1. Ta₂MoPd in Fm-3m, #225: PBEsol minimum optical phonon frequency ω_min at the Γ point (imaginary modes negative) 127.3 cm⁻¹
2. Ga₂Al₂N₃Sb in Cmm2, #35: r²SCAN bulk modulus B_0 127 GPa
3. ScPdAs in F-43m: PBEsol bulk modulus B_0 120 GPa
4. PdPtSb₂ in P-3m1, #164: r2SCAN+SOC (remark: doubtful) Fermi velocity averaged over the Fermi surface 7.099 10⁵ m/s
5. Sr₂AuO₂Cl in R-3m, #166: PBEsol formation energy from the elements -2.1 eV/atom
6. Pt₃Cd in P-6m2, #187: PBEsol (remark: without LO-TO splitting) maximum zone-center phonon frequency (no LO-TO splitting) 193 cm⁻¹
7. Au₃Ag₃Sn₂ in P-6m2, #187: r²SCAN resistivity ρ at 300 K 22 μΩ cm
8. NaAgAl₂S₄ in I-4, #82, +2% biaxial (001) strain at constant perpendicular cell length: r²SCAN (remark: without LO-TO splitting) maximum zone-center phonon frequency (no LO-TO splitting) 428 cm⁻¹
9. LiMgIrSn in F-43m: PBEsol Debye temperature from elastic wave velocities 313.0 K
10. MgCd₃O₄ in P-43m, #215, +1.5% uniaxial strain parallel to [110]: HSE12 calculated bandgap 2.2 eV
11. rock-salt zinc monoxide, -1% uniaxial strain parallel to [111]: HISS calculated minimum vertical band gap 5.085 eV [measured: unstrained ZnO (wurtzite, P63mc): band gap 3.2 eV]
12. Mg₂Cd₂SeS₃ in P1, #1: r²SCAN directional harmonic mean hole mass ⟨1/m_h*⟩⁻¹ 0.695 mₑ, maximum phonon frequency at Γ (simulation cell) 356.3 cm⁻¹, energy relative to the composition-weighted average of MgCdSe₂ and MgCdS₂ in their Pc forms 11.35 meV/atom
13. RbRhF₆ in R-3m, #166: r2SCAN+rVV10 formation energy from the elements -2.1 eV/atom
14. YCuIn in C2/m, #12: PBEsol mean atomic volume 21 Å^3/atom
15. RbAgSe in P4/nmm, #129: CAM-B3LYP calculated bandgap 4.0 eV
16. BaWAs₃ in C2/m, #12, at 1.5 GPa: HSE06 mean atomic volume 28 Å^3/atom